{"compound": "Sc2MnFeNi8", "space_group": "P-4m2", "method": "DFT (r2SCAN)", "net magnetic moment μ [μB per atom]": 0.85}
{"compound": "double perovskite Ca2CrWO6", "method": "r2SCAN+U", "net magnetic moment μ [μB per atom]": 0.00}
{"compound": "Li4Sn3O8", "space_group": "C2/m", "method": "DFT (r2SCAN)", "net magnetic moment μ [μB per atom]": 0.00}
{"compound": "CsCl2", "space_group": "P42/nmc", "method": "DFT (r2SCAN)", "net magnetic moment μ [μB per atom]": 0.00}
{"compound": "NpMoB4", "space_group": "Pbam", "method": "DFT (r2SCAN)", "remark": "the magnetic order is undecided", "net magnetic moment μ [μB per atom]": 0.00}
{"compound": "Nb3Co5Ga", "space_group": "P63/mcm", "method": "DFT (r2SCAN)", "net magnetic moment μ [μB per atom]": 0.97}
{"compound": "ScCrC2", "space_group": "P63/mmc", "method": "DFT (r2SCAN)", "net magnetic moment μ [μB per atom]": 0.00}
{"compound": "trisodium hexafluoroaluminate", "space_group": "Fm-3m", "method": "r2SCAN0", "net magnetic moment μ [μB per atom]": 0.00}